Computed values

r²SCAN with HSE06 band edges predicts that the α-Ga2O3(0001)/ErSb interface (remark: this method failed its lab check; 4f levels left out) has an n-type Schottky barrier height of -0.12 eV and a p-type Schottky barrier height of 4.75 eV. r²SCAN with HSE06 band edges gives the α-Ga2O3(11-20)/CoSi2 interface (remark: this method failed its lab check) an n-type Schottky barrier height of 0.16 eV and a p-type Schottky barrier height of 4.46 eV. r²SCAN+rVV10 with HSE06 band edges predicts that a SrSn2As2(0001)/CeO2(111) stack (remark: this method failed a lab check: a barrier's change between two metals on one substrate) has an n-type Schottky barrier height of 0.75 eV and a p-type Schottky barrier height of 2.73 eV. r²SCAN+rVV10 with HSE06 band edges predicts that a Ti(0001) contact to GaSe monolayer (remark: the sheet didn't stay whole; this method failed a lab check: a barrier's change between two contacts, against spectra) has an n-type Schottky barrier height of 1.585 eV and a p-type Schottky barrier height of 1.403 eV. r²SCAN with HSE06 band edges gives ScAg on 4H-SiC(0001) (remark: this method failed its lab check) an n-type Schottky barrier height of 1.48 eV and a p-type Schottky barrier height of 1.65 eV. r²SCAN with HSE06 band edges predicts that the Si(111)/GdB6 interface (remark: this method failed its lab check; 4f levels left out) has an n-type Schottky barrier height of 0.56 eV and a p-type Schottky barrier height of 0.56 eV. r²SCAN+rVV10 with HSE06 band edges gives the Cu(111)/LaInO3(100) interface an n-type Schottky barrier height of 1.62 eV. DFT-HSE06 gives S in place of As at the interface of Al(001) on GaAs(001), ending in As (1.56×10¹⁴ per cm²) (remark: an idealized interface; the same calculation in r2SCAN failed its lab check on Si and Ge) an electron SBH of 0.31 eV and a Schottky barrier height to p-type material, φBp of 1.04 eV. r²SCAN+rVV10 with HSE06 band edges gives a CoGe(001)/MgAl2O4(100) stack (remark: this method failed a lab check: a barrier's change between two metals on one substrate) an n-type Schottky barrier height of 3.59 eV and a p-type Schottky barrier height of 3.68 eV. r²SCAN+rVV10 with HSE06 band edges gives a ZrNi3(10-11)/ZnCN2(110) stack (remark: this method failed a lab check: a barrier's change between two metals on one substrate) an n-type Schottky barrier height of 2.39 eV and a p-type Schottky barrier height of 2.53 eV. r²SCAN+rVV10 with HSE06 band edges predicts that a RhSi(110)/ZnCl2(010) stack (remark: this method failed a lab check: a barrier's change between two metals on one substrate) has an n-type Schottky barrier height of 2.45 eV and a p-type Schottky barrier height of 3.11 eV. r²SCAN with HSE06 band edges predicts that Ir2Si on Si(111), with segregated Ga (remark: this method failed its lab check) has an n-type Schottky barrier height of 0.82 eV and a p-type Schottky barrier height of 0.30 eV. r²SCAN+rVV10 with HSE06 band edges predicts that a PdAs2(100)/SnF4(001) stack (remark: this method failed a lab check: a barrier's change between two metals on one substrate) has an n-type Schottky barrier height of 0.12 eV and a p-type Schottky barrier height of 5.42 eV. r²SCAN+rVV10 with HSE06 band edges predicts that a ZrSiSe(001)/YN(100) stack (remark: this method failed a lab check: a barrier's change between two metals on one substrate) has an n-type Schottky barrier height of 0.72 eV and a p-type Schottky barrier height of 0.34 eV. r²SCAN+rVV10 with HSE06 band edges gives Au(111) on B2O3(01−11) (trigonal boria structure) an n-type Schottky barrier height of 3.84 eV. r²SCAN with HSE06 band edges predicts that the GaP(001)/ZrVSi interface (remark: this method failed its lab check) has an n-type Schottky barrier height of 0.87 eV and a p-type Schottky barrier height of 1.36 eV. r²SCAN with HSE06 band edges gives the O-terminated diamond(001)/NbGa3 interface (remark: this method failed its lab check) an n-type Schottky barrier height of 3.19 eV and a p-type Schottky barrier height of 2.11 eV. r²SCAN+rVV10 with HSE06 band edges gives Pm-3m CoAl(111) on I-42d CaGeN2(110) (remark: this method failed a lab check: a barrier's change between two metals on one substrate) an n-type Schottky barrier height of 2.31 eV and a p-type Schottky barrier height of 1.70 eV. r²SCAN with HSE06 band edges gives the Si(111)/Ru2Si interface, with Ba segregated at the interface (remark: this method failed its lab check) an n-type Schottky barrier height of 0.53 eV and a p-type Schottky barrier height of 0.58 eV. r²SCAN+rVV10 with HSE06 band edges predicts that a Ru(0001)/BeSe(111)A stack (remark: this method failed a lab check: a barrier's change between two metals on one substrate) has an n-type Schottky barrier height of 1.26 eV and a p-type Schottky barrier height of 2.08 eV. r²SCAN with HSE06 band edges predicts that the AlN(000-1)/Zr3Cu4Si2 interface (remark: this method failed its lab check) has an n-type Schottky barrier height of 0.50 eV and a p-type Schottky barrier height of 5.11 eV. r²SCAN with hybrid band edges predicts that the amorphous B0.6Sc0.4O1.5/WSe2 monolayer interface (remark: a learned potential made the glass; this method failed its lab check) has a conduction band offset (barrier for electrons) of 2.166 eV and a valence band offset (barrier for holes) of 3.831 eV. r²SCAN+rVV10 with HSE06 band edges gives a PtSn2(110)/ScPdSb(110) stack (remark: this method failed a lab check: a barrier's change between two metals on one substrate) an n-type Schottky barrier height of 0.32 eV and a p-type Schottky barrier height of 0.08 eV. r²SCAN with HSE06 band edges gives the Si(110)/ZrSi interface, with Sn segregated at the interface (remark: this method failed its lab check) an n-type Schottky barrier height of 0.38 eV and a p-type Schottky barrier height of 0.74 eV.